First-principles data

r2SCAN meta-GGA gives V$_5$Mo$_4$Rh(1 1 0) surface (space group P4/mmm) (8.6 Å film) an average nearest-neighbor distance of 2.544 Å, a distance between the top and bottom atomic planes of the slab of 6.481 Å and a shortest interatomic distance of 2.446 Å.

MS-PBEl predicts that a neutral Hf vacancy (site 2 of 2) in BaHf4S8 (space group R-3m) (26-atom cell) has a N(E) within ~0.4 eV of E$_F$ of 0.360 states/eV per atom.

PET-OMAD-S (machine-learned potential) predicts that Zn$_3$HgGe$_2$Te$_8$ (space group C2) has a G$_{VRH}$ of 19.39 GPa, a Young's modulus (Voigt–Reuss–Hill average) of 48.80 GPa, a maximum phonon frequency at Γ (simulation cell) of 234.0 cm^-1, a mixing enthalpy with respect to I$\bar{4}$ Hg$_2$GeTe$_4$ and I$\bar{4}$ Zn$_2$GeTe$_4$ of 0.434 meV/atom, a Poisson's ratio ν$_H$ in the Hill approximation of 0.259 and a polycrystalline longitudinal sound velocity of 3.088 km s⁻¹.

rev-vdW-DF2 gives MgHf$_5$Ir$_6$(0 0 1) surface (space group Immm) (19.6 Å film) a N(E) within ~0.2 eV of E$_F$ of 0.585 states/eV per atom.

GGA-PBEsol gives Fe$_2$PtPd(1 1 0) surface (space group P4/mmm) (7.6 Å film) a computed band-gap energy of 0.0 eV.

r2SCAN meta-GGA gives ScPtAl (space group Pnma) a formation energy of -1.2 eV per atom.

r2SCAN+SOC gives Pt$_8$PdAl$_2$ (space group C2/m) a formation energy of -0.5 eV per atom.

SOGGA predicts that a neutral Ni vacancy in RuPtNiAl$_3$ (space group P4mm) (24-atom cell, from the pure elements) (remark: doubtful: it includes the strain energy of another functional's geometry) has a formation energy of 1.6 eV.

HISS predicts that SrAu$_2$SiSe$_4$ (space group I222) has a computed E$_g$ (direct) of 2.568 eV.

HSE06 hybrid DFT predicts that YNi$_4$Sb$_2$(0 0 1) surface (space group P4$_2$/mnm) (10.0 Å film) (remark: doubtful: it includes the strain energy of another functional's geometry) has a surface energy of 1.4 J/m².

SevenNet-l3i5 (machine-learned potential) predicts that substitutional Ti on the Mn site in YMnCrSi$_2$ (space group I$\bar{4}$m2) (1 in 5) has a substitutional energy of -0.1 eV.

HSE06 hybrid DFT gives Mn$_2$FeB$_2$(1 0 1) surface (space group P4/mbm) (7.7 Å film) (remark: doubtful) a work function of 4.2 eV.

HISS predicts that Fr$_2$RbSb(0001) surface (space group P6$_3$/mmc) (12.0 Å film) has a computed band-gap energy of 0.6 eV.

r2SCAN meta-GGA predicts that Ni$_2$AgSn(1 0 0) surface (space group Ama2) (4.4 Å film) has an average nearest-neighbor distance of 2.531 Å, a distance between the top and bottom atomic planes of the slab of 2.583 Å and a shortest interatomic distance of 2.397 Å.

DFT-LDA predicts that Sc$_8$Te(10$\bar{1}$0) surface (space group P$\bar{6}$2m) (7.2 Å film) has a N(E) within ~0.2 eV of E$_F$ of 1.688 states/eV per atom.

r2SCAN+rVV10 predicts that substitutional Pd on the Co site (next to 8 Co and 4 Fe) in FeCo$_2$Ni$_2$ (space group I4mm) (1 in 18) has a N(E) within ~0.4 eV of E$_F$ of 0.849 states/eV per atom, a spin polarization around the Fermi energy of -66.40 %, a M$_{tot}$ per cell of 68.7 Bohr magnetons and a maximum site-projected spin moment of 2.963 Bohr magnetons.

GGA-PBEsol predicts that CrCo$_5$(0 1 0) surface (space group Cm) (7.4 Å film) (remark: doubtful: the cells may be in different spin or electronic states, so their differences needn't come from the stated change) has a work function of 4.4 eV.

r2SCAN meta-GGA predicts that a (110) slab of Ti$_2$MoAl (about 14 Å thick, with Nb for the outermost Ti) has a N(E) within ~0.2 eV of E$_F$ of 0.721 states/eV per atom.

r2SCAN+rVV10 gives Mn substituting for Pb in PbO2 (space group Pnma) (1 in 8) a substitutional energy of -2.2 eV.

SevenNet-l3i5 (machine-learned potential) gives MnFe2Ni9 (space group Cmmm) a formation energy of -0.1 eV per atom.

DD-RSH-CAM predicts that Cu substituting for Si in orthorhombic SiSe2 (space group Ibam) (1 in 12) (remark: doubtful) has a computed largest gap near E$_F$ of 1.534 eV. When undoped SiSe2 (phase not stated) is measured, the band gap is 2.4 eV.

r2SCAN meta-GGA gives Sr$_2$Sn$_3$O$_8$ (space group C2/m) a directionally averaged hole effective mass (harmonic mean) of 4.770 m_e and a median energy of optical transitions of 9.655 eV.

PET-OMat-S (machine-learned potential) predicts that BaGaSnSb3 (space group P21/m) has a volume per atom of 34 Å³/atom.

DFT-LDA gives Pd$_5$Sn(0 1 0) surface (space group Cmmm) (11.4 Å film) a work function of 5.3 eV.

HSE06 hybrid DFT predicts that a (101) slab of BaPt$_4$Al$_4$ (about 8 Å thick (on the ordered crystal's own axes), with Ga for the outermost Al) has a computed band-gap energy of 0.0 eV.

PET-OMat-S (machine-learned potential) predicts that In2GaAl3N6 (space group Pm) has a bulk modulus K of 159 GPa.

B1WC predicts that a neutral In-on-Sb antisite (next to 4 In) in In3AlAs2Sb2 (space group Pmm2) (32-atom cell) (remark: doubtful: the step to a band edge, which was taken from another method's bands, may not hold here) has a computed electronic gap between occupied and empty levels of 0.000 eV.

HSE06 hybrid DFT predicts that the (100) surface of SrZn2As2 (space group I4/mmm) (8.0 Å film) has a computed band-gap energy of 0.6 eV.

r2SCAN+SOC gives La$_6$Ir$_2$CoAu (space group R3) a N(E) within ~0.4 eV of E$_F$ of 0.780 states/eV per atom.

PET-OMat-S (machine-learned potential) predicts that VCu$_3$O$_6$ (space group Cmc2$_1$) has a volume per atom of 13 Å³/atom.

SevenNet-0 (machine-learned potential) gives HfTiNi$_2$Si$_2$ (space group Pmn2$_1$) a bulk modulus K of 180 GPa.

GGA-PBEsol predicts that CaRh$_2$GaGe (space group P4/nmm) has a bulk modulus K of 126 GPa.